We ran r2SCAN+SOC on TlInS (Cmcm, orthorhombic) (-2.4% biaxial strain in the (001) plane) and found that its DOS near EF (about ±0.2 eV) is 0.185 states/eV per atom.
When W₅Pt (Cmmm, orthorhombic) is calculated with HSE06, the DOS near EF (about ±0.2 eV) is 0.566 states/eV per atom.
When AgTlSe₂ (R3̄m, rhombohedral) is calculated with mBEEF, the DOS near EF (about ±0.2 eV) is 0.630 states/eV per atom and the ⟨vF⟩ is 4.908 10⁵ m/s.
When Au8Sn (I4/mmm) (on the lattice of Pt8Sn) is calculated with PBEsol+SOC (remark: doubtful), the DOS near EF (about ±0.2 eV) is 0.280 states/eV per atom.